r2SCAN meta-GGA predicts that MgPd₄Ag₄ in I4/mmm has a palladium 4d occupation number per atom of 9.5, a centroid of the occupied Pd 4d PDOS (E_F = 0) of -2.18 eV, a silver 4d occupation number per atom of 9.9 and a centroid of the occupied Ag 4d PDOS (E_F = 0) of -4.68 eV.
r2SCAN+U+rVV10 predicts that V₃O₇ in P1 has an average V Bader charge of 2.22 e and an average O Bader charge of -0.95 e.
r2SCAN meta-GGA predicts that LaMg4Ga2 in P42/mnm has an electric field gradient V_zz at La of -0.86 ×10²¹ V/m², a quadrupole asymmetry parameter for lanthanum of 0.95, an absolute value of eQV_zz/h at the lanthanum nucleus of 4.29 MHz, a highest La NQR frequency of 0.829 MHz, an electric field gradient V_zz at Mg of 0.57 ×10²¹ V/m² and a quadrupole asymmetry parameter for magnesium of 0.56.
r2SCAN meta-GGA gives ScPd₂Sb in I4/mmm a ħω_p (intraband, unscreened) of 1.93 eV, a minimum unscreened ħω_p over polarizations of 1.85 eV, a lowest plasmon frequency of 12.32 eV, a solar absorptance α_s (opaque) of 47 %, a fraction of daylight transmitted by a 10-nm-thick film of 24 % and a width of the photon-energy range with hyperbolic dispersion of 0.00 eV.
r2SCAN meta-GGA predicts that BaSrAuGe₂Si in Fmmm has an elastic shear modulus of 40.7 GPa, a Young's modulus of 99.1 GPa, a Poisson's ratio of 0.22, a ρ_calc of 6.35 g/cm³, an inverse volume compressibility of 56.8 GPa and a universal anisotropy index A^U of 0.47.
r2SCAN+rVV10 shifted to the HSE06 gap gives Rb4TeS in P4/mmm an ordinary-ray index of refraction at a wavelength of 589 nm of 1.93 and a refractive index n_c at 589 nm of 1.95.
r2SCAN shifted to the HSE06 gap gives Sr₃ZnGe₂O₈ in P3̄m1 an ordinary-ray index of refraction at a wavelength of 589 nm of 1.81 and a refractive index n_c at 589 nm of 1.87.
r2SCAN meta-GGA predicts that ordered Ba₀.₅Sr₀.₅ in P6₃/mmc has a Ba–Sr nearest-neighbor distance of 4.42 Å.